Compound, Symmetry, Functional, Conduction-band effective mass [m₀]
Hf2GeSiO8, P2/m, MS1, 0.45
C10H10O2S2, C2/c, rVV10, 2.59
In2GaAlP4, R3m, DFT (PBEsol), 0.11
BiGaCl6, R-3, DFT (PBEsol), 0.97